Computed values

dissociation of adsorbed CH2CH into adsorbed C2H2 and adsorbed H on the Ru/Si-terminated (110) surface of CsCl-type RuSi | harmonic transition-state theory on optB88-vdW//rev-vdW-DF2 (remark: the same calculation in rev-vdW-DF2 missed its lab check on barriers) | log10 k_fwd (s⁻¹) at 200 °C 4.7 | log10 k_fwd (s⁻¹) at 300 °C 6.2 | log10 k_fwd (s⁻¹) at 400 °C 7.2 | log10 of the backward rate constant in site⁻¹ s⁻¹ at 300 °C and unit coverages 9.5
CNH* dissociation to NH* + C* on MnP-type RhSi(011) (Si termination, b < a < c setting) | harmonic transition-state theory on optB88-vdW//rev-vdW-DF2 (remark: the same calculation in rev-vdW-DF2 missed its lab check on barriers; the barrier may be too low, as DFT didn't follow the whole path) | log10 k_fwd (s⁻¹) at 200 °C -10.9 | log10 k_fwd (s⁻¹) at 300 °C -6.7 | log10 k_fwd (s⁻¹) at 400 °C -3.7 | log10 of the backward rate constant in site⁻¹ s⁻¹ at 300 °C and unit coverages 4.3
elementary step NH3* + I* → NH2* + HI* on Co/Si-terminated CoSi(100) | harmonic transition-state theory on RPBE//rev-vdW-DF2 | log10 of the site-normalized forward rate constant in s⁻¹ at unit coverages, 200 °C -1.7 | log10 of the site-normalized forward rate constant in s⁻¹ at unit coverages, 300 °C 0.8 | log10 of the site-normalized forward rate constant in s⁻¹ at unit coverages, 400 °C 2.5 | log10 of the backward rate constant in site⁻¹ s⁻¹ at 300 °C and unit coverages 9.7
CH3C(O)O* → CH2C(O)O* + H* on Rh(211) | harmonic transition-state theory on optB88-vdW//rev-vdW-DF2 (remark: the same calculation in rev-vdW-DF2 missed its lab check on barriers) | log10 k_fwd (s⁻¹) at 200 °C 1.0 | log10 k_fwd (s⁻¹) at 300 °C 2.9 | log10 k_fwd (s⁻¹) at 400 °C 4.2 | log10 of the backward rate constant in site⁻¹ s⁻¹ at 300 °C and unit coverages 6.1
reaction SiOC(CH3)(CHC(CH3)(O))* → acac* + Si* on Ni/Si-terminated NiSi(111), acac: acetylacetonate | harmonic transition-state theory on optB88-vdW//rev-vdW-DF2 (remark: the same calculation in rev-vdW-DF2 missed its lab check on barriers; the surface itself rearranges; the barrier may be too low, as DFT didn't follow the whole path) | log10 k_fwd (s⁻¹) at 200 °C 6.6 | log10 k_fwd (s⁻¹) at 300 °C 7.7 | log10 k_fwd (s⁻¹) at 400 °C 8.4 | log10 of the backward rate constant in site⁻¹ s⁻¹ at 300 °C and unit coverages 3.6
surface reaction CH3C(CH2)CH2_ads → CH3C(CH)CH2_ads + H_ads on TiN(100), N/Ti termination | harmonic transition-state theory on rev-vdW-DF2 (remark: this method missed its lab check on barriers) | log10 k_fwd (s⁻¹) at 200 °C -6.6 | log10 k_fwd (s⁻¹) at 300 °C -3.1 | log10 k_fwd (s⁻¹) at 400 °C -0.7 | log10 of the backward rate constant in site⁻¹ s⁻¹ at 300 °C and unit coverages 10.5
the reaction C6H6* → cyclo[CCHCHCHCHCH]* + H* on Si-terminated C54-TiSi2(111) | harmonic transition-state theory on optB88-vdW//rev-vdW-DF2 (remark: the same calculation in rev-vdW-DF2 missed its lab check on barriers) | log10 k_fwd (s⁻¹) at 200 °C 0.5 | log10 k_fwd (s⁻¹) at 300 °C 2.5 | log10 k_fwd (s⁻¹) at 400 °C 3.9 | log10 of the backward rate constant in site⁻¹ s⁻¹ at 300 °C and unit coverages 3.3 | base-10 logarithm of the reactive sticking coefficient at 300 °C -7.9
surface reaction CH2N_ads → CH2_ads + N_ads on NiAl(110), Al/Ni termination | harmonic transition-state theory on RPBE//rev-vdW-DF2 | log10 k_fwd (s⁻¹) at 200 °C -6.3 | log10 k_fwd (s⁻¹) at 300 °C -2.9 | log10 k_fwd (s⁻¹) at 400 °C -0.5 | log10 of the backward rate constant in site⁻¹ s⁻¹ at 300 °C and unit coverages 3.3